Calculated properties

Q: What does r²SCAN+U give for KCr3O8 (C2/m)?
A: The magnetic moment is 0.0 μ_B/atom.

Q: What does r²SCAN+rVV10 give for Mn$_2$HfSe$_4$ (manganese hafnium selenide) (P2$_1$/m, monoclinic)?
A: The magnetic moment is 0.0 μ_B/atom.

Q: What does r²SCAN+rVV10 give for BiMoO3 (P-1)?
A: The magnetic moment is 0.0 μ_B/atom.

Q: What does r2SCAN give for Li$_5$Cd$_4$Al$_2$VS$_{12}$ (Pm, monoclinic)?
A: The magnetic moment is 0.0 μ_B/atom.

Task: estimate the r²SCAN+rVV10 result for Co$_2$RhGa$_2$ intermetallic (I4/mmm, tetragonal) (remark: the magnetic order is undecided).
Answer: magnetic moment 0.6 μ_B/atom

Q: What does r²SCAN+U give for Fe$_4$Mo$_3$O$_{14}$ (iron molybdenum oxide) (I-42m, tetragonal)?
A: The magnetic moment is 0.0 μ_B/atom.

Task: estimate the r²SCAN+rVV10 result for Be$_3$Sb$_2$P$_4$ (C2/m, monoclinic).
Answer: magnetic moment 0.0 μ_B/atom

Task: estimate the r2SCAN result for Li$_5$N (lithium nitride) (C2/m, monoclinic).
Answer: magnetic moment 0.0 μ_B/atom

Q: What does r2SCAN give for Ta2RhZn (R-3m)?
A: The magnetic moment is 0.0 μ_B/atom.

Q: What does r2SCAN give for Sr$_4$ScO$_5$ (strontium scandium oxide) (P-1, triclinic)?
A: The magnetic moment is 0.0 μ_B/atom.

Task: estimate the r2SCAN result for Zr$_5$O$_3$ (zirconium oxide) (C2/c, monoclinic).
Answer: magnetic moment 0.0 μ_B/atom

Q: What does HSE06 give for (NH$_4$)$_2$Rb$_3$Al$_4$TaF$_{22}$ (P1, triclinic)?
A: The magnetic moment is 0.0 μ_B/atom.

Q: What does r2SCAN give for Ba$_3$Mo$_2$As$_4$ (barium molybdenum arsenide) (Pm, monoclinic)?
A: The magnetic moment is 0.0 μ_B/atom.

Q: What does PBEsol give for Ti$_6$NbGa intermetallic (Amm2, orthorhombic)?
A: The magnetic moment is 0.0 μ_B/atom.

Task: estimate the r²SCANh result for YMoN3 (Cc).
Answer: magnetic moment 0.0 μ_B/atom

Task: estimate the r2SCAN result for HfMnZn$_2$ intermetallic (Pmm2, orthorhombic).
Answer: magnetic moment 0.0 μ_B/atom